DFT results

In2AsP (I-42d) by r2SCAN+rVV10 -> In–P nearest-neighbor distance 2.55 Å, In–As nearest-neighbor distance 2.63 Å
SrZnSi (P63/mmc) by r²SCAN -> Zn–Si nearest-neighbor distance 2.47 Å, Sr–Zn nearest-neighbor distance 3.35 Å
V8BaO21 (P-1) by r²SCAN -> V–O nearest-neighbor distance 1.57 Å, Ba–O nearest-neighbor distance 2.78 Å
PuS2I2 (C2/m) by r2SCAN+rVV10 -> shortest S–S distance 2.04 Å, Pu–S nearest-neighbor distance 2.75 Å, Pu–I nearest-neighbor distance 3.09 Å